PBE predicts that SrLaMg2 intermetallic (No. 225) has a mass per unit volume of 3.38 g/cc, an E_compound − E_competing phases of 44 meV per atom, an atomization energy per atom of 2.27 eV per atom and a DOS at the Fermi level of 1.05 per eV per atom.
r2SCAN gives B2BeSe4 (No. 121) a mass per unit volume of 4.87 g/cc, an E_compound − E_competing phases of 86 meV per atom and an atomization energy per atom of 4.06 eV per atom.
r2SCAN predicts that B2CCe (No. 166) has a mass per unit volume of 6.06 g/cc, an E_compound − E_competing phases of -37 meV per atom, an atomization energy per atom of 6.59 eV per atom and a DOS at the Fermi level of 0.54 per eV per atom.
r2SCAN+rVV10 gives Cl2H2Si (No. 60) a mass per unit volume of 1.77 g/cc, an E_compound − E_competing phases of -4 meV per atom and an atomization energy per atom of 3.19 eV per atom.
r2SCAN gives lithium strontium nickel nitride (Li3Sr3Ni4N4) (No. 71) a mass per unit volume of 4.08 g/cc, an E_compound − E_competing phases of -34 meV per atom, an atomization energy per atom of 3.99 eV per atom and a DOS at the Fermi level of 0.42 per eV per atom.
r2SCAN+rVV10 gives zinc oxide (ZnO) (No. 216) a mass per unit volume of 5.78 g/cc, an E_compound − E_competing phases of 9 meV per atom and an atomization energy per atom of 3.92 eV per atom. As measured, ZnO (phase not stated) has a density of 5.68 g/cm³ (single crystal, hexagonal, class 6mm). As measured, ZnO (wurtzite, P63mc) has a cohesive energy of 3.76 eV per atom.
r2SCAN gives lithium aluminum titanium oxide (LiAlTiO4) (No. 74) a mass per unit volume of 3.55 g/cc, an E_compound − E_competing phases of 39 meV per atom and an atomization energy per atom of 6.13 eV per atom.
r2SCAN+D3 predicts that C (No. 191) has a mass per unit volume of 2.15 g/cc, an E_compound − E_competing phases of 10 meV per atom and a DOS at the Fermi level of 0.01 per eV per atom. When C (phase not stated) is measured, the density is 2.26 g/cm³ (293 K).
r2SCAN predicts that cesium lead oxide (CsPb3O6) (No. 12) (spin-unpolarized) has a mass per unit volume of 6.73 g/cc, an atomization energy per atom of 3.66 eV per atom and a DOS at the Fermi level of 0.14 per eV per atom.
r2SCAN gives WNi4Os3 intermetallic (No. 187) a mass per unit volume of 16.09 g/cc, an E_compound − E_competing phases of 148 meV per atom, an atomization energy per atom of 6.26 eV per atom and a DOS at the Fermi level of 0.91 per eV per atom.
r2SCAN predicts that PbMgB2O5 (P-1) has a mass per unit volume of 5.32 g/cc, an E_compound − E_competing phases of 58 meV per atom and an atomization energy per atom of 5.86 eV per atom.
r2SCAN+rVV10 gives Cs4FeI2O2 (No. 71) a mass per unit volume of 4.02 g/cc, an E_compound − E_competing phases of 121 meV per atom and an atomization energy per atom of 3.37 eV per atom.
PBE predicts that Cs3Pt3In intermetallic (No. 12) has a mass per unit volume of 7.19 g/cc, an E_compound − E_competing phases of 180 meV per atom, an atomization energy per atom of 3.03 eV per atom and a DOS at the Fermi level of 0.41 per eV per atom.
r2SCAN predicts that cerium platinum arsenide (Ce2PtAs2) (No. 194) has a mass per unit volume of 8.46 g/cc, an E_compound − E_competing phases of 10 meV per atom, an atomization energy per atom of 5.40 eV per atom and a DOS at the Fermi level of 0.26 per eV per atom.
r2SCAN+rVV10 gives NaH2PO4 (Fdd2) a mass per unit volume of 2.60 g/cc, an E_compound − E_competing phases of -7 meV per atom and an atomization energy per atom of 4.55 eV per atom. Measurements on NaH2PO4 (P21/c) find a density of 2.36 g/cm³.
r2SCAN predicts that CoSn-type PbRh has a mass per unit volume of 12.28 g/cc, an E_compound − E_competing phases of -25 meV per atom, an atomization energy per atom of 4.28 eV per atom and a DOS at the Fermi level of 0.32 per eV per atom.
r2SCAN+rVV10 predicts that MgP2Se6Sr (No. 7) has a mass per unit volume of 4.37 g/cc, an E_compound − E_competing phases of 54 meV per atom and an atomization energy per atom of 3.59 eV per atom.
r2SCAN gives zirconium molybdenum fluoride (ZrMoF6) (No. 139) a mass per unit volume of 3.11 g/cc and an atomization energy per atom of 5.21 eV per atom.
PBE gives potassium copper telluride (KCuTe) (No. 194) a mass per unit volume of 4.30 g/cc, an E_compound − E_competing phases of -22 meV per atom and an atomization energy per atom of 2.87 eV per atom.
r2SCAN gives Th(AsO4)Cl (Cmcm) a mass per unit volume of 5.54 g/cc, an E_compound − E_competing phases of 9 meV per atom and an atomization energy per atom of 5.59 eV per atom.
r2SCAN gives antifluorite Li2O a mass per unit volume of 2.08 g/cc, an E_compound − E_competing phases of -734 meV per atom and an atomization energy per atom of 3.98 eV per atom. In the lab, it shows a density of 2.02 g/cm³ and a cohesive energy of 4.01 eV per atom (heats of formation).
r2SCAN predicts that Ca6PtCd3 intermetallic (No. 71) has a mass per unit volume of 4.30 g/cc, an E_compound − E_competing phases of 46 meV per atom, an atomization energy per atom of 2.58 eV per atom and a DOS at the Fermi level of 0.58 per eV per atom.
r2SCAN+rVV10 gives B2F2O3Pb (No. 31) a mass per unit volume of 6.54 g/cc and an atomization energy per atom of 5.85 eV per atom.
r2SCAN+U gives CsF5NiOTi (No. 74) a mass per unit volume of 4.24 g/cc and an E_compound − E_competing phases of 20 meV per atom.